When ZnScSe$_2$ (No. 123) (using the MgScSe$_2$ cell parameters) is calculated with HISS, the calculated E$_{gap}$ is 0.00 eV. When Al$_4$BAs$_3$Sb$_2$ (No. 160) (P = 0.5 GPa) is calculated with HSE06 hybrid DFT, the calculated E$_{gap}$ is 0.00 eV. We ran r2SCAN meta-GGA on Ba2LaTaO6 (R-3) (-1.2% biaxial strain in the (10-10) plane) and found that its calculated E$_{gap}$ is 4.14 eV. We ran r²SCAN+D3(BJ)-ATM on NaCdClBr$_2$ (No. 11) and found that its calculated E$_{gap}$ is 3.82 eV. We ran DFT (PBEsol) on Nb$_2$CoIr$_3$ (No. 166) and found that its calculated E$_{gap}$ is 0.00 eV. We ran HSE06 hybrid DFT on Ag$_2$CdZrS$_4$ (No. 121) (-1.5% isotropic strain within the (100) plane) and found that its calculated E$_{gap}$ is 2.30 eV. We ran r²SCAN+rVV10 on Ni$_5$Ag (No. 65) (using the Ni$_5$In cell parameters) and found that its calculated E$_{gap}$ is 0.00 eV. When PbSiO$_4$ (No. 113) is calculated with r2SCAN meta-GGA, the calculated E$_{gap}$ is 0.59 eV. When ordered Sn$_2$Ge$_{1.5}$Si$_{0.5}$Pb (No. 160) is calculated with HSE06 hybrid DFT, the calculated E$_{gap}$ is 0.00 eV. We ran DFT (PBEsol) on BaZnO2 (Cmcm) (-1% biaxial strain in the (010) plane) and found that its calculated E$_{gap}$ is 2.32 eV. When CsIrTe$_2$ (No. 166) (+2.25% uniaxial strain parallel to [0001]) is calculated with HSE06 hybrid DFT, the calculated E$_{gap}$ is 1.60 eV. When ordered CdS$_{0.2}$Se$_{0.6}$Te$_{0.2}$ (No. 160) is calculated with GW (G₀W₀@r²SCAN), the calculated E$_{gap}$ is 0.88 eV. We ran r²SCANh on LaInO3 (P63/mmc) and found that its calculated E$_{gap}$ is 3.52 eV. When Ga$_2$PN (No. 123) (-2.4% isotropic strain within the (001) plane) is calculated with HSE06 hybrid DFT, the calculated E$_{gap}$ is 0.00 eV. We ran DD-RSH-CAM+SOC on ordered Cs$_{1.5}$Rb$_{0.5}$Te (No. 115) and found that its calculated E$_{gap}$ is 3.46 eV. We ran evGW0@r²SCAN on KCuTe (P-6m2) and found that its calculated E$_{gap}$ is 1.45 eV. When Ba3LaO4 (C2/m) (-1.5% biaxial strain in the (001) plane) is calculated with HSE06 hybrid DFT, the calculated E$_{gap}$ is 0.00 eV. When CaZnBr$_2$ (No. 166) (using the CaHgBr$_2$ cell parameters) is calculated with evGW0@r²SCAN, the calculated E$_{gap}$ is 4.76 eV. When NbPdCu4 (F-43m) is calculated with r2SCAN meta-GGA, the calculated E$_{gap}$ is 0.00 eV. When GeC (No. 136) (using the SiC cell parameters) is calculated with HSE06 hybrid DFT, the calculated E$_{gap}$ is 2.91 eV. We ran DFT (PBEsol) on Y5Sc3O4 (C2) and found that its calculated E$_{gap}$ is 0.00 eV. When ordered Zn$_{0.5}$Mg$_{0.5}$Se$_{0.25}$Te$_{0.75}$ (No. 160) (-2% uniaxial strain parallel to [11$\bar{2}$0]) is calculated with HSE06 hybrid DFT, the calculated E$_{gap}$ is 2.34 eV. When MoCd$_4$ (No. 229) is calculated with PBEsol+DMFT, the calculated E$_{gap}$ is 0.00 eV. When Zr2SbS (R3m) (on the lattice of Ti2SbS) is calculated with DFT-LDA, the calculated E$_{gap}$ is 0.00 eV.